First-principles data

Formula & Space group & Theory & Elongation ratio of the Wulff shape & Degree of flatness of the equilibrium particle shape & Relative area of the most exposed facet family in the Wulff construction [%] & Weighted surface energy of the Wulff shape [J/m^2] & ΔEf (5 nm particle) [eV/atom] & Sphericity (Wulff construction) \\
\hline
Ti6CO2 & P-31m, No. 162 & r2SCAN & 1.02 & 1 & 32 & 2.03 & -1.343 & 0.96 \\